vdW-DF3-opt2 run on tetragonal Cu₂Si₄TiZr (space group No. 99) finished: density of states within about 0.4 eV of the Fermi energy = 0.418 states/eV per atom
HSE06 hybrid DFT run on ZrPtIn (space group F-43m), neutral Pt vacancy, 24-atom cell, from the pure elements (remark: doubtful: it includes the strain energy of another functional's geometry) finished: energy of formation = 2.91 eV
HSE06@PBE run on monoclinic HfS₆Sn₂ (space group No. 12) finished: calculated min. direct gap = 1.984 eV
GW (G₀W₀@r2SCAN) run on orthorhombic CrMg₃N₄ (space group No. 31), point defect O_N (site 2 of 3), 1 in 16 (remark: doubtful) finished: calculated max. energy gap near E_F = 1.606 eV
DFT-LDA run on monoclinic S₂SnZn (space group No. 8), sheet, 1 layer finished: conduction-band effective mass = 0.32 m_0
MS0 run on tetragonal Au₆LaSi₂ (space group No. 123), point defect In_Si, 1 in 8 finished: density of states within about 0.4 eV of the Fermi energy = 0.332 states/eV per atom
BEEF-vdW run on tetragonal CrN₅Nb₂Ta₂(110) (space group No. 107), 8.6 Å film (remark: not the ground state) finished: net magnetic moment μ = 0.27 μ_B/atom
DFT (PBEsol) run on KIrS2 (space group R3m), (11-20) surface, 9.2 Å film finished: specific surface energy = 0.97 J m-2